Relaxed structures from a DFT study of W on Si's site at the Frank partial of interstitial type in Si (Fd-3m)

They can include metastable forms and reference structures, such as a clean host or a free molecule. Learned potentials proposed many of the starting structures, and made any amorphous part.

The defect in the dipole's cell (Si623W, charge +2, net moment 0.1 μB), relaxed in r2SCAN:
624
Lattice="20.0514 -20.3168 -0.0005 20.2121 20.3168 -0.0013 0 0 15.3992" pbc="T T T"
Si 25.363 -12.392 0.022
Si 18.66 -9.752 0.022
Si 14.132 -9.157 0.011
Si 20.911 -9.003 0.039
Si 14.146 -6.765 0.047
Si 30.061 6.484 0.037
Si 25.58 6.779 0.043
Si 18.805 9.022 0.037
Si 25.593 9.174 0.005
Si 21.053 9.771 0.018
Si 14.337 12.4 0.016
Si 25.38 -10.048 0.055
Si 27.666 -9.523 0.095
Si 27.663 -7.139 0.104
Si 20.939 -6.649 0.076
Si 29.929 -6.568 0.106
Si 23.222 -5.961 0.092
Si 16.382 -5.892 0.068
Si 29.954 -4.172 0.12
Si 23.271 -3.58 0.128
Si 16.394 -3.513 0.116
Si 25.57 -2.873 0.144
Si 11.806 -2.812 0.122
Si 18.675 -2.734 0.123
Si 21.057 2.752 0.122
Si 23.339 3.531 0.113
Si 16.463 3.604 0.135
Si 23.344 5.911 0.065
Si 16.504 5.979 0.096
Si 9.781 6.558 0.128
Si 18.783 6.67 0.075
Si 12.048 7.137 0.114
Si 12.043 9.521 0.093
Si 14.328 10.054 0.054
Si 18.728 -0.362 0.186
Si 21.01 0.38 0.182
Si 27.97 2.82 0.156
Si 14.174 2.894 0.164
Si 9.762 4.159 0.176
Si 25.554 -0.443 0.254
Si 27.868 0.284 0.31
Si 14.182 0.474 0.277
Si 11.918 -0.295 0.427
W 30.395 1.542 1.356
Si 8.292 -1.34 1.472
Si 6.003 -1.136 1.6
Si 32.982 1.279 1.6
Si 35.712 -1.854 1.749
Si 33.58 -0.974 1.652
Si 5.939 1.126 1.663
Si 3.826 1.957 1.742
Si 37.757 1.978 1.736
Si 22.07 18.349 1.735
Si 19.701 -19.144 1.756
Si 17.563 -15.996 1.842
Si 6.387 -4.771 1.841
Si 8.504 -3.635 1.842
Si 22.126 16.007 1.836
Si 19.922 19.163 1.752
Si 24.119 -16.06 1.875
Si 19.759 -15.199 1.86
Si 26.446 -13.252 1.946
Si 13.124 -13.124 1.892
Si 19.761 -12.866 1.903
Si 15.306 -12.193 1.901
Si 21.998 -12.136 1.922
Si 15.298 -9.843 1.934
Si 10.821 -9.569 1.9
Si 10.866 -7.188 1.893
Si 33.316 -4.729 1.889
Si 35.59 -4.183 1.863
Si 6.366 4.738 1.903
Si 33.451 4.891 1.862
Si 28.854 7.195 1.909
Si 22.203 9.031 1.945
Si 28.907 9.585 1.894
Si 24.432 9.885 1.925
Si 17.706 12.159 1.915
Si 24.437 12.244 1.887
Si 19.941 12.887 1.896
Si 26.621 13.218 1.868
Si 13.254 13.259 1.941
Si 19.928 15.22 1.853
Si 28.745 -10.442 2.023
Si 22.026 -9.797 1.961
Si 24.305 -9.167 1.982
Si 17.524 -8.999 1.951
Si 31.003 -7.496 2.022
Si 24.336 -6.797 2.012
Si 17.537 -6.641 1.989
Si 26.624 -6.173 2.03
Si 12.988 -6.026 1.974
Si 19.8 -5.871 2.004
Si 12.976 -3.59 2.037
Si 19.832 -3.509 2.042
Si 15.238 -2.732 2.048
Si 24.495 2.752 2.045
Si 19.899 3.531 2.042
Si 26.758 3.608 2.045
Si 31.446 3.667 1.957
Si 19.927 5.894 2.003
Si 26.732 6.044 1.974
Si 13.115 6.205 2.042
Si 22.19 6.669 1.985
Si 15.396 6.825 2.017
Si 8.701 7.493 2.038
Si 15.416 9.189 1.98
Si 17.69 9.821 1.958
Si 10.963 10.439 2.02
Si 26.689 -3.749 2.059
Si 28.991 -3.1 2.066
Si 22.124 -2.781 2.055
Si 22.161 -0.407 2.11
Si 17.585 0.424 2.118
Si 17.609 2.8 2.062
Si 10.797 3.153 2.136
Si 13.078 3.798 2.08
Si 15.314 -0.338 2.174
Si 24.439 0.357 2.165
Si 28.985 -0.596 2.275
Si 10.876 0.716 2.427
Si 8.818 -0.069 3.336
Si 31.03 0.334 3.356
Si 34.454 1.924 3.417
Si 5.024 -1.929 3.546
Si 32.481 -1.559 3.612
Si 2.866 -1.158 3.648
Si 36.657 1.195 3.606
Si 7.141 1.594 3.583
Si 20.729 -18.34 3.679
Si 36.8 -1.116 3.65
Si 2.819 1.156 3.667
Si 18.89 18.365 3.67
Si 20.832 -15.998 3.779
Si 23.051 -15.26 3.802
Si 16.49 -15.227 3.783
Si 16.444 -12.902 3.822
Si 23.084 -12.945 3.844
Si 18.656 -12.093 3.834
Si 11.966 -10.211 3.831
Si 9.715 -6.538 3.807
Si 5.182 -4.218 3.756
Si 9.731 -4.146 3.79
Si 32.254 -3.864 3.819
Si 7.446 3.879 3.824
Si 30.011 4.156 3.797
Si 34.545 4.209 3.791
Si 30.014 6.565 3.817
Si 32.139 7.743 3.817
Si 27.753 10.242 3.82
Si 21.055 12.112 3.823
Si 27.795 12.61 3.797
Si 23.268 12.919 3.808
Si 16.613 12.975 3.829
Si 23.224 15.241 3.766
Si 16.626 15.296 3.776
Si 18.848 16.021 3.769
Si 25.365 -12.389 3.871
Si 25.383 -10.043 3.904
Si 18.663 -9.75 3.872
Si 27.669 -9.516 3.943
Si 14.132 -9.15 3.862
Si 20.912 -9.002 3.889
Si 14.146 -6.76 3.897
Si 20.94 -6.65 3.924
Si 23.221 -5.963 3.94
Si 16.383 -5.89 3.918
Si 23.341 5.914 3.915
Si 16.504 5.979 3.945
Si 18.784 6.67 3.924
Si 25.575 6.787 3.895
Si 18.805 9.022 3.884
Si 25.591 9.179 3.853
Si 12.043 9.522 3.943
Si 21.054 9.771 3.866
Si 14.329 10.053 3.903
Si 14.339 12.398 3.863
Si 27.665 -7.129 3.954
Si 29.929 -6.548 3.955
Si 29.945 -4.141 3.987
Si 23.271 -3.587 3.973
Si 16.395 -3.511 3.966
Si 25.566 -2.885 3.993
Si 11.805 -2.811 3.972
Si 18.676 -2.733 3.971
Si 18.731 -0.362 4.032
Si 21.012 0.381 4.026
Si 21.055 2.753 3.97
Si 27.942 2.825 3.963
Si 14.174 2.894 4.014
Si 23.335 3.535 3.962
Si 16.463 3.604 3.984
Si 9.762 4.159 4.027
Si 9.781 6.557 3.978
Si 12.048 7.138 3.964
Si 25.605 -0.47 4.092
Si 14.181 0.474 4.126
Si 27.897 0.315 4.205
Si 11.916 -0.295 4.277
Si 8.29 -1.339 5.323
Si 31.44 1.428 5.435
Si 6 -1.138 5.45
Si 33.725 -1.085 5.516
Si 5.935 1.124 5.513
Si 33.721 1.182 5.457
Si 37.728 1.985 5.547
Si 19.679 -19.14 5.583
Si 35.83 -1.939 5.582
Si 3.823 1.957 5.591
Si 22.064 18.351 5.579
Si 19.911 19.164 5.591
Si 24.118 -16.061 5.724
Si 17.572 -15.993 5.7
Si 19.766 -15.202 5.713
Si 13.104 -13.177 5.735
Si 15.285 -12.21 5.748
Si 10.864 -7.183 5.745
Si 6.388 -4.77 5.691
Si 33.339 -4.728 5.742
Si 35.632 -4.24 5.716
Si 8.505 -3.634 5.692
Si 31.225 3.711 5.731
Si 33.34 4.821 5.703
Si 28.904 9.593 5.744
Si 24.437 12.244 5.737
Si 19.943 12.885 5.743
Si 26.621 13.219 5.718
Si 19.93 15.218 5.697
Si 22.126 16.008 5.683
Si 26.446 -13.251 5.795
Si 19.762 -12.869 5.754
Si 21.997 -12.141 5.773
Si 15.29 -9.856 5.783
Si 22.02 -9.805 5.811
Si 10.818 -9.561 5.753
Si 24.296 -9.18 5.832
Si 17.518 -9.005 5.8
Si 17.534 -6.645 5.838
Si 12.987 -6.023 5.825
Si 6.365 4.738 5.752
Si 26.736 6.048 5.821
Si 22.189 6.67 5.836
Si 28.857 7.209 5.754
Si 22.204 9.032 5.794
Si 15.417 9.188 5.829
Si 17.691 9.824 5.804
Si 24.432 9.887 5.776
Si 17.706 12.163 5.758
Si 13.258 13.259 5.786
Si 28.746 -10.439 5.872
Si 31.006 -7.488 5.869
Si 24.319 -6.816 5.863
Si 26.599 -6.201 5.884
Si 19.798 -5.873 5.852
Si 26.639 -3.794 5.915
Si 12.975 -3.588 5.887
Si 19.832 -3.51 5.89
Si 22.124 -2.782 5.901
Si 15.238 -2.732 5.898
Si 22.166 -0.406 5.947
Si 17.609 2.8 5.911
Si 24.495 2.75 5.888
Si 19.899 3.531 5.891
Si 26.754 3.613 5.878
Si 13.079 3.797 5.93
Si 19.927 5.894 5.852
Si 13.116 6.204 5.891
Si 15.397 6.824 5.867
Si 8.7 7.495 5.887
Si 10.963 10.445 5.867
Si 28.916 -3.151 5.954
Si 15.315 -0.337 6.022
Si 17.585 0.424 5.964
Si 24.446 0.354 5.988
Si 10.797 3.153 5.986
Si 28.847 -0.713 6.239
Si 10.872 0.715 6.279
Si 8.812 -0.068 7.188
Si 30.869 0.066 7.202
Si 5.019 -1.932 7.396
Si 32.547 -1.584 7.439
Si 7.131 1.594 7.436
Si 34.667 1.96 7.419
Si 20.709 -18.343 7.521
Si 2.861 -1.16 7.495
Si 36.829 -1.137 7.511
Si 2.804 1.155 7.511
Si 36.809 1.177 7.51
Si 18.915 18.354 7.528
Si 20.834 -16.002 7.632
Si 16.481 -15.214 7.625
Si 5.184 -4.223 7.609
Si 9.73 -4.144 7.643
Si 34.527 4.248 7.62
Si 27.794 12.613 7.649
Si 23.225 15.239 7.615
Si 16.647 15.272 7.642
Si 18.863 16.011 7.623
Si 23.052 -15.265 7.654
Si 16.444 -12.894 7.669
Si 23.082 -12.95 7.695
Si 25.363 -12.394 7.721
Si 18.656 -12.091 7.682
Si 11.967 -10.218 7.678
Si 18.66 -9.75 7.721
Si 14.129 -9.153 7.71
Si 20.909 -9.004 7.739
Si 14.145 -6.763 7.746
Si 9.714 -6.535 7.66
Si 32.258 -3.873 7.66
Si 7.444 3.878 7.674
Si 29.964 4.196 7.652
Si 29.999 6.579 7.677
Si 25.576 6.787 7.744
Si 32.134 7.736 7.659
Si 18.807 9.023 7.733
Si 25.591 9.179 7.705
Si 21.057 9.77 7.717
Si 27.752 10.246 7.673
Si 21.056 12.111 7.673
Si 14.341 12.397 7.711
Si 23.27 12.916 7.66
Si 16.621 12.957 7.685
Si 25.379 -10.049 7.755
Si 27.665 -9.523 7.794
Si 27.662 -7.141 7.805
Si 20.933 -6.654 7.775
Si 29.927 -6.562 7.809
Si 23.212 -5.969 7.791
Si 16.381 -5.891 7.767
Si 29.946 -4.165 7.844
Si 23.256 -3.593 7.826
Si 16.395 -3.512 7.814
Si 25.541 -2.887 7.847
Si 11.805 -2.81 7.823
Si 18.675 -2.734 7.819
Si 21.055 2.753 7.819
Si 27.912 2.83 7.813
Si 23.334 3.531 7.808
Si 16.466 3.603 7.835
Si 23.343 5.912 7.763
Si 16.507 5.979 7.795
Si 9.779 6.556 7.827
Si 18.786 6.67 7.774
Si 12.047 7.137 7.811
Si 12.043 9.52 7.789
Si 14.329 10.051 7.751
Si 18.731 -0.362 7.877
Si 21.012 0.38 7.868
Si 14.176 2.894 7.864
Si 9.76 4.158 7.876
Si 25.536 -0.464 7.954
Si 14.182 0.474 7.975
Si 11.917 -0.295 8.127
Si 27.791 0.307 8.079
Si 8.281 -1.341 9.174
Si 31.38 1.359 9.163
Si 5.991 -1.138 9.302
Si 33.665 1.155 9.307
Si 35.844 -1.947 9.441
Si 33.739 -1.108 9.367
Si 5.917 1.125 9.365
Si 3.798 1.953 9.447
Si 22.074 18.348 9.434
Si 19.727 -19.145 9.466
Si 17.568 -15.988 9.543
Si 6.388 -4.778 9.547
Si 8.502 -3.636 9.544
Si 37.795 1.987 9.453
Si 31.206 3.655 9.529
Si 33.317 4.797 9.547
Si 22.132 16.006 9.536
Si 19.925 19.16 9.452
Si 24.116 -16.066 9.576
Si 19.762 -15.2 9.561
Si 26.443 -13.255 9.645
Si 13.095 -13.195 9.577
Si 19.76 -12.869 9.603
Si 15.276 -12.22 9.595
Si 21.995 -12.143 9.622
Si 15.284 -9.864 9.631
Si 10.819 -9.566 9.601
Si 17.512 -9.011 9.649
Si 10.865 -7.187 9.595
Si 33.336 -4.737 9.585
Si 35.63 -4.248 9.563
Si 6.362 4.734 9.602
Si 28.845 7.223 9.608
Si 22.207 9.03 9.647
Si 28.898 9.598 9.602
Si 24.438 9.882 9.632
Si 17.711 12.152 9.614
Si 24.439 12.241 9.592
Si 19.946 12.882 9.595
Si 26.626 13.208 9.579
Si 13.259 13.252 9.635
Si 19.938 15.213 9.552
Si 28.744 -10.446 9.722
Si 22.016 -9.808 9.66
Si 24.292 -9.185 9.681
Si 31.007 -7.504 9.718
Si 24.313 -6.822 9.712
Si 17.529 -6.65 9.688
Si 26.593 -6.209 9.732
Si 12.987 -6.026 9.675
Si 19.791 -5.878 9.703
Si 12.976 -3.59 9.737
Si 19.823 -3.515 9.741
Si 15.239 -2.732 9.748
Si 24.483 2.747 9.741
Si 19.904 3.532 9.744
Si 26.74 3.607 9.729
Si 19.931 5.896 9.705
Si 26.733 6.045 9.673
Si 13.115 6.204 9.741
Si 22.196 6.668 9.688
Si 15.397 6.822 9.716
Si 8.698 7.49 9.737
Si 15.418 9.186 9.678
Si 17.693 9.817 9.656
Si 10.963 10.434 9.717
Si 26.628 -3.804 9.759
Si 28.906 -3.167 9.796
Si 22.11 -2.787 9.753
Si 22.135 -0.41 9.806
Si 17.589 0.424 9.814
Si 24.397 0.351 9.849
Si 17.613 2.8 9.763
Si 10.796 3.152 9.835
Si 13.078 3.797 9.779
Si 15.318 -0.337 9.871
Si 28.819 -0.732 10.06
Si 10.874 0.715 10.127
Si 8.814 -0.067 11.033
Si 30.85 0.062 10.998
Si 5.015 -1.928 11.251
Si 32.529 -1.59 11.276
Si 7.134 1.594 11.277
Si 34.613 1.942 11.269
Si 20.706 -18.344 11.415
Si 2.855 -1.159 11.357
Si 36.835 -1.14 11.367
Si 2.801 1.155 11.386
Si 36.769 1.173 11.365
Si 18.919 18.353 11.385
Si 20.829 -16.003 11.483
Si 23.048 -15.266 11.503
Si 16.475 -15.221 11.471
Si 23.079 -12.951 11.545
Si 16.438 -12.9 11.515
Si 18.651 -12.095 11.531
Si 11.968 -10.224 11.525
Si 9.715 -6.541 11.511
Si 5.18 -4.218 11.46
Si 9.731 -4.148 11.492
Si 32.254 -3.881 11.503
Si 7.444 3.878 11.523
Si 29.977 4.164 11.467
Si 34.52 4.236 11.458
Si 30.01 6.552 11.51
Si 32.135 7.728 11.504
Si 27.765 10.221 11.546
Si 21.054 12.112 11.527
Si 27.801 12.596 11.515
Si 23.267 12.919 11.511
Si 16.621 12.955 11.536
Si 23.223 15.241 11.471
Si 16.647 15.269 11.49
Si 18.862 16.011 11.471
Si 25.361 -12.396 11.571
Si 25.376 -10.052 11.604
Si 18.657 -9.754 11.571
Si 27.663 -9.528 11.643
Si 14.128 -9.157 11.56
Si 20.905 -9.008 11.588
Si 14.145 -6.765 11.596
Si 20.929 -6.657 11.624
Si 23.207 -5.974 11.64
Si 16.38 -5.893 11.618
Si 27.924 2.802 11.646
Si 23.349 5.912 11.62
Si 16.505 5.98 11.645
Si 18.785 6.671 11.626
Si 25.589 6.775 11.605
Si 18.805 9.024 11.588
Si 25.598 9.17 11.564
Si 12.044 9.517 11.641
Si 21.055 9.77 11.568
Si 14.33 10.047 11.6
Si 14.343 12.39 11.559
Si 27.657 -7.146 11.653
Si 29.926 -6.577 11.653
Si 29.943 -4.186 11.678
Si 23.249 -3.598 11.673
Si 16.394 -3.513 11.666
Si 25.533 -2.898 11.692
Si 11.806 -2.812 11.672
Si 18.674 -2.734 11.672
Si 18.726 -0.362 11.735
Si 21.004 0.381 11.729
Si 21.06 2.753 11.676
Si 14.175 2.894 11.713
Si 23.344 3.533 11.668
Si 16.464 3.603 11.685
Si 9.76 4.157 11.726
Si 9.779 6.555 11.678
Si 12.047 7.135 11.662
Si 25.518 -0.476 11.792
Si 14.184 0.474 11.825
Si 27.772 0.278 11.904
Si 11.919 -0.296 11.976
Si 8.289 -1.338 13.021
Si 31.327 1.315 12.988
Si 6.001 -1.137 13.15
Si 33.723 -1.11 13.205
Si 5.939 1.126 13.214
Si 33.617 1.155 13.178
Si 19.658 -19.142 13.339
Si 35.83 -1.944 13.288
Si 3.827 1.956 13.297
Si 37.699 1.978 13.341
Si 31.224 3.622 13.34
Si 22.058 18.353 13.295
Si 19.903 19.163 13.318
Si 24.117 -16.061 13.425
Si 17.559 -15.996 13.391
Si 19.756 -15.206 13.41
Si 13.094 -13.201 13.423
Si 15.274 -12.223 13.444
Si 10.866 -7.193 13.445
Si 6.387 -4.769 13.393
Si 33.34 -4.746 13.424
Si 35.63 -4.247 13.408
Si 8.504 -3.633 13.392
Si 33.322 4.79 13.389
Si 24.437 12.243 13.44
Si 19.941 12.886 13.448
Si 26.619 13.22 13.423
Si 19.928 15.218 13.407
Si 22.123 16.01 13.389
Si 26.445 -13.252 13.495
Si 19.755 -12.873 13.452
Si 21.99 -12.147 13.472
Si 15.285 -9.865 13.481
Si 22.013 -9.811 13.51
Si 10.823 -9.576 13.452
Si 24.288 -9.189 13.531
Si 17.514 -9.011 13.499
Si 17.531 -6.649 13.539
Si 12.988 -6.028 13.525
Si 6.364 4.737 13.452
Si 26.755 6.022 13.537
Si 22.191 6.668 13.537
Si 28.898 7.136 13.488
Si 22.204 9.031 13.497
Si 15.416 9.189 13.531
Si 28.925 9.546 13.476
Si 17.69 9.825 13.511
Si 24.433 9.885 13.478
Si 17.704 12.164 13.473
Si 13.26 13.246 13.48
Si 28.745 -10.444 13.572
Si 31.008 -7.502 13.568
Si 24.308 -6.828 13.561
Si 26.586 -6.22 13.581
Si 19.794 -5.877 13.554
Si 26.618 -3.819 13.603
Si 12.976 -3.592 13.587
Si 19.828 -3.513 13.593
Si 28.892 -3.206 13.62
Si 22.119 -2.785 13.605
Si 15.238 -2.733 13.598
Si 24.507 2.745 13.602
Si 17.609 2.799 13.613
Si 19.9 3.53 13.594
Si 26.788 3.582 13.577
Si 13.079 3.797 13.629
Si 19.927 5.894 13.554
Si 13.115 6.204 13.591
Si 15.397 6.825 13.567
Si 8.7 7.492 13.587
Si 10.963 10.435 13.568
Si 22.145 -0.41 13.661
Si 15.314 -0.338 13.723
Si 17.584 0.424 13.668
Si 24.415 0.354 13.701
Si 10.797 3.153 13.685
Si 28.84 -0.787 13.827
Si 10.878 0.715 13.976
Si 8.82 -0.07 14.884
Si 30.811 0.008 14.858
Si 5.024 -1.928 15.097
Si 32.503 -1.61 15.102
Si 7.145 1.595 15.131
Si 20.726 -18.341 15.239
Si 2.867 -1.158 15.202
Si 36.785 -1.13 15.231
Si 2.817 1.156 15.219
Si 34.417 1.911 15.222
Si 18.881 18.364 15.248
Si 20.83 -16 15.331
Si 16.476 -15.23 15.32
Si 5.181 -4.218 15.308
Si 9.731 -4.147 15.34
Si 32.264 -3.895 15.34
Si 36.63 1.179 15.262
Si 34.521 4.218 15.299
Si 27.796 12.608 15.349
Si 23.223 15.242 15.317
Si 18.847 16.019 15.326
Si 23.05 -15.262 15.353
Si 16.435 -12.904 15.365
Si 23.082 -12.947 15.394
Si 18.65 -12.095 15.381
Si 11.969 -10.225 15.378
Si 9.715 -6.539 15.357
Si 7.446 3.88 15.373
Si 30.098 4.013 15.364
Si 32.153 7.722 15.362
Si 27.754 10.238 15.373
Si 21.054 12.113 15.376
Si 23.267 12.919 15.359
Si 16.612 12.975 15.396
Si 16.625 15.297 15.356
